Simulation summary

GFN1-xTB (tight binding) run on InGaP2 (P3m1, No. 156), under uniaxial strain of +3.6% in the [0001] direction finished: strain energy per atom = 11.97 meV/atom, uniaxial normal stress (compression negative) = 4.398 GPa